formula & symmetry & system & method & remark & result \\
\hline
ordered InTe$_{0.5}$S$_{0.5}$ & No. 46 & +2.4% (001) biaxial strain & rev-vdW-DF2 & - & mean atomic volume 30.6 Å³/atom \\
NbMnPtAl & F-43m & - & HSE06 & - & mean atomic volume 15.9 Å³/atom \\
Co$_{2}$NiRhW$_{2}$ & No. 5 & +0.8% (001) biaxial strain & PBEsol & - & density of states N(E) averaged over approximately E$_{F}$ ± 0.2 eV 1.063 states/eV per atom; strain energy 2.777 meV per atom; avg. in-plane stress (+ = tension) 4.360 GPa \\
C$_{4}$Hf$_{2}$VW & No. 12 & - & LDA & - & density of states N(E) averaged over approximately E$_{F}$ ± 0.2 eV 0.374 states/eV per atom \\
Li$_{8}$O$_{8}$PbSn & No. 38 & - & HSE06 & - & mean atomic volume 10.7 Å³/atom \\
C$_{3}$Se$_{8}$ & No. 2 & at 1 gigapascals & r2SCAN+D3(BJ) & - & unit-cell parameter a 4.349 angstrom; unit-cell parameter b 9.609 angstrom; lattice parameter c 12.17 angstrom; crystallographic density D$_{x}$ 4.510 g/cc; mean nearest-neighbour distance 1.903 angstrom; average Se-site bond length (first coordination sphere) 2.100 angstrom \\
Ga$_{2}$MgS$_{2}$Se$_{2}$ & No. 1 & - & PBEsol & - & average electron effective mass 0.21 mₑ \\
Al$_{3}$HgIr$_{4}$ & No. 123 & - & MACE-MPA-0 (machine-learned potential) & doubtful: it relaxed to a cell whose proportions differ from the given one's by over 8% & elastic modulus C$_{44}$ 94.04 GPa; VRH Poisson's ratio 0.347; longitudinal wave speed c$_{L}$ in a polycrystal 4.920 km s⁻¹; speed of sound (shear waves, polycrystal) 2.379 km s⁻¹; Debye temperature Θ$_{D}$ from the average sound velocity 324.6 K \\
MgAl2P2 & P63/mmc & - & r2SCAN+rVV10 & - & mean atomic volume 19.3 Å³/atom \\
ordered Mg$_{0.8}$Zn$_{0.2}$Se & No. 166 & - & HSE06 & - & computed E$_{gap}$ 1.83 eV \\
ordered MgSiSb$_{0.5}$P$_{0.5}$As & No. 1 & - & PBEsol & - & ΔH$_{f}$ -0.23 eV/atom \\
MnRu$_{3}$Ti$_{2}$ & No. 123 & - & r2SCAN & - & net magnetic moment μ 0.60 μB/atom \\
Sn2ZrPbO6 & P4mm & at 7.5 GPa & LDA & - & average electron effective mass 0.33 mₑ \\
Cu3Ga & Fm-3m & - & PET-MAD-S 1.6 (machine-learned potential) & - & ΔH$_{f}$ -0.09 eV/atom \\
CuLiMn$_{4}$Pt$_{2}$ & No. 21 & - & SevenNet-l3i5 (machine-learned potential) & without LO-TO splitting & highest phonon wavenumber at q = 0 (without LO–TO splitting) 428 cm-1 \\
IrLaO$_{6}$Sb & No. 149 & - & PBEsol+SOC & - & density of states N(E) averaged over approximately E$_{F}$ ± 0.2 eV 0.503 states/eV per atom; maximum local spin moment 0.119 μ_B; maximum on-site orbital magnetic moment (absolute value) 0.148 μ_B \\